Simulation summary

MACE-MPA-0 (machine-learned potential) gives the neutral point defect H_i in V4SbSe8 (space group I-4m2) (pure-element reservoirs, 26-atom supercell) a ΔE_f of 0.45 eV.

LDA gives SrGeF (space group C2/m) a calculated band gap of 0.33 eV.